[r2SCAN] δ-Pd2Al3 (space group P-3m1, No. 164): axial strain εa (%) at a volume strain of 1% = 0.36, percentage change in lattice constant c for a volume change of 1% = 0.28
[r2SCAN] NbNiB (space group Cmcm, No. 63): axial strain εa (%) at a volume strain of 1% = 0.34, Δb/b (%) per 1% ΔV/V = 0.34, percentage change in lattice constant c for a volume change of 1% = 0.32
[r2SCAN] perovskite strontium ferrate(IV): Fe local moment = 3.21 Bohr magnetons, O local moment = 0.14 Bohr magnetons [observed: ordered moment 2.7 μB (cubic perovskite, for Fe, spiral order, near-stoichiometric oxygen), ordered moment 0.3 μB (for O, approximate value, neutron diffraction)]
[r²SCAN + SOC] LiNbO2 (lithium niobite) (space group R3m, No. 160), electrons as charge carriers: S at carrier concentration 1e+18 cm⁻³ and T = 300 K = -730 uV/K, S at carrier concentration 1e+19 cm⁻³ and T = 300 K = -532 uV/K, S at carrier concentration 1e+20 cm⁻³ and T = 300 K = -337 uV/K, S at carrier concentration 1e+21 cm⁻³ and T = 300 K = -157 uV/K
[r²SCAN + SOC] Ba3In2WO9 (space group P-3m1, No. 164), electrons as charge carriers: S at carrier concentration 1e+18 cm⁻³ and T = 900 K = -813 uV/K, S at carrier concentration 1e+19 cm⁻³ and T = 900 K = -615 uV/K, S at carrier concentration 1e+20 cm⁻³ and T = 900 K = -416 uV/K, S at carrier concentration 1e+21 cm⁻³ and T = 900 K = -213 uV/K
[r²SCAN + SOC] Ca5Te4Se (space group Immm, No. 71), electrons as charge carriers: S at carrier concentration 1e+18 cm⁻³ and T = 600 K = -578 uV/K, S at carrier concentration 1e+19 cm⁻³ and T = 600 K = -380 uV/K, S at carrier concentration 1e+20 cm⁻³ and T = 600 K = -192 uV/K, S at carrier concentration 1e+21 cm⁻³ and T = 600 K = -62 uV/K
[r²SCAN+U] FeSb2O6 (space group P4_2/mnm, No. 136): single-axis rms displacement u_rms (Fe, 0 K) = 0.039 Å, single-axis rms displacement u_rms (Sb, 0 K) = 0.028 Å, single-axis rms displacement u_rms (O, 0 K) = 0.053 Å
[r2SCAN] delta-strontium metasilicate, 300 K: median mean free path of heat-carrying phonons = 32 nm, median vg (heat carriers) = 2.7 km/s, median phonon scattering time for heat-carrying modes = 10 ps